- SnSi₂O₆ in C2, #5: PET-OMAD-S (machine-learned potential) average volume per atom 14.2 Å^3/atom